DFT results

DFT-r2SCAN predicts that GaO₄Sc₃ (P4/mmm) has a volume of 14 Å³/atom.

DFT-r2SCAN gives In2C (Pma2) (no spin) a volume of 22 Å³/atom.

DFT-r2SCAN predicts that Ni₄Si₃ (Cmcm) has a volume of 12 Å³/atom.

DFT-r2SCAN predicts that BiF₁₆Li₄Y₃ (P-4) has a volume of 12 Å³/atom.